DFT results

In on Zr's site in amorphous Ru50Zr50 (mean over sites) was studied in PBEsol on r2SCAN geometries (remark: the same calculation in r2SCAN missed its lab check; a learned potential made the glass; only 1 site gave a value; sites were chosen for an easy hop of the host's atom), where its ΔQ relative to Zr self-diffusion (ΔE_m − E_b, vacancy mechanism, E_b > 0 for attraction) equals -0.10 eV.
Within DFT-r2SCAN, lithium in place of an zirconium atom in amorphous Cu50Zr50 (average over sites) (remark: this method missed its lab check; a learned potential made the glass; only 1 site gave a value; sites were chosen for an easy hop of the host's atom) is found to have a ΔQ relative to Zr self-diffusion (ΔE_m − E_b, vacancy mechanism, E_b > 0 for attraction) of 0.04 eV.